First-principles data

elementary step CH3CH(CH3)OH* → CH3C(CH3)OH* + H* on F-covered Rh(111) with 9.9 preadsorbed F atoms per nm², surface cell area 1.01 nm² | rev-vdW-DF2 (remark: this method missed its lab check on clean surfaces' barriers; the barrier may be too high, as the path starts above the reactants' lowest state; any barrier to entering the layer is left out; only an estimate, as no saddle converged) | E_TS relative to the gas-phase reactant: -0.48 eV
loss of one H atom from adsorbed HCOOH to the Ru(10-15) surface, leaving COOH* and H*, at a C2H5 precoverage of 5.9 per nm², surface cell area 1.35 nm² | optB88-vdW//rev-vdW-DF2 (remark: the same calculation in rev-vdW-DF2 missed its lab check on clean surfaces' barriers; the layer has a lower arrangement that the search missed; the search may have missed a lower arrangement of the layer; any barrier to entering the layer is left out) | E_TS relative to the gas-phase reactant: 0.31 eV
MoOF4* → MoOF3* + F* on Mo(110) precovered with 10.7 F/nm², surface cell area 1.12 nm² | rev-vdW-DF2 (remark: this method missed its lab check on clean surfaces' barriers; the layer has a lower arrangement that the search missed; the layer rearranges into a higher form than its reference, and a lower one may exist) | E_TS relative to the gas-phase reactant: -2.21 eV | change in transition-state energy from the clean surface, with both energies relative to the gas: 1.23 eV
loss of one H atom from adsorbed Ir(CH2CHCH2)(CO)3 to the Ir(211) surface, leaving Ir(CH2CCH2)(CO)3* and H*, at a CH2CHCH2 precoverage of 2.2 per nm², surface cell area 1.82 nm² | optB88-vdW//rev-vdW-DF2 (remark: the same calculation in rev-vdW-DF2 missed its lab check on clean surfaces' barriers) | E_TS relative to the gas-phase reactant: -2.97 eV | change in transition-state energy from the clean surface, with both energies relative to the gas: 0.81 eV